First-principles data

DFT-r2SCAN predicts that a neutral vacancy on the Nb sublattice (V_Nb) in NbCr4Ga (No. 216) (periodic cell with 24 atoms) has an average displacement of first-nearest-neighbor atoms away from the defect site of -0.020 Å and a largest displacement of a host atom of 0.037 Å.

r2SCAN+SOC predicts that the (11-20) surface of Pt2CuZn (R-3m) (8.3 Å film) (remark: doubtful: it includes the strain energy of another functional's geometry) has a surface energy per unit area of 1.80 J/m^2.

HSE06+D3(BJ) predicts that a sheet of TaMoS2Se2 (Pmc21) (4 layers) has a DOS within ~0.2 eV of E_F of 0.315 states/eV per atom.

DFT-r2SCAN predicts that a neutral Rh-on-Hf antisite defect (Rh_Hf) in HfIrRh2 (No. 123) (32-atom cell, chemical potentials of the pure elements) has a defect formation enthalpy ΔH_f of 3.51 eV.

DFT-HSE06 gives a neutral Al vacancy (next to 1 Al, 2 As and 4 Sb) in Al2AsSb (Cm) (32-atom cell, from the pure elements) (remark: doubtful: it includes the strain energy of another functional's geometry) a defect formation enthalpy ΔH_f of 0.68 eV.

DFT-r2SCAN gives YCuSe2 (No. 10) an incompressibility of 60 GPa.

DFT-PBEsol predicts that N incorporated on the O sublattice (N_O) (next to 2 Ge and 1 Ti) in TiGeO4 (No. 26) (1/16 substitution) has a total magnetization of the cell of 1 μB and a maximum site-projected spin moment of 0.625 μB.

DFT-PBEsol gives a neutral Al-on-Nb antisite (site 4 of 5) in TiNb12Al3 (Pmmm) (32-atom cell) a DOS within ~0.4 eV of E_F of 1.019 states/eV per atom.

DFT (LDA) gives Zn incorporated on the Pt sublattice (Zn_Pt) in L12 Fe3Pt (No. 221) (Zn doping level: 25%) a DOS within ~0.4 eV of E_F of 1.519 states/eV per atom, a spin polarization near the Fermi level of -0.13 %, a total magnetization of the cell of 27.84 μB and a maximum site-projected spin moment of 2.236 μB.

DFT-r2SCAN gives Pb incorporated on the Na sublattice (Pb_Na) in NaAg2AlF6 (No. 148) (1/4 substitution) a unit-cell parameter a of 5.743 Å, a c-axis lattice parameter of 13.49 Å, an average distance from the dopant site to its 6 nearest neighbors of 2.470 Å and a change in cell volume per atom of 3.785 %.

DFT-PBEsol predicts that Mg2GeO4 (010) (No. 55) (slab thickness = 18.0 Å) has an E_vac − E_CBM of 3.23 eV.

DFT-HSE06 gives Ti incorporated on the Nb sublattice (Ti_Nb) (next to 9 Nb and 5 Ta) in Ta2Nb5 (No. 12) (1/20 substitution) a ΔE_sub of 0.17 eV.

MACE-MPA-0 (machine-learned potential) predicts that V4Ru8Ga3Si (No. 47) has an enthalpy of formation of -0.43 eV per atom.

DFT-PBEsol gives ScHf4Rh5 (101) (No. 123) (slab thickness = 12.6 Å) an electron work function of 3.90 eV.

HSE06+D3(BJ) predicts that Bi incorporated on the Se sublattice (Bi_Se) (site 2 of 4) in SiSe2 (No. 14) (1/16 substitution) (remark: doubtful) has a calculated largest gap near E_F of 0.961 eV. Experiment gives undoped SiSe2 (phase not stated) a band gap of 2.4 eV.

DFT-PBEsol gives In incorporated on the Ga sublattice (In_Ga) in TiCoPdGa (No. 216) (1/8 substitution) (remark: doubtful) a unit-cell parameter a of 6.015 Å, an average distance from the dopant site to its 8 nearest neighbors of 2.688 Å and a change in cell volume per atom of 1.765 %.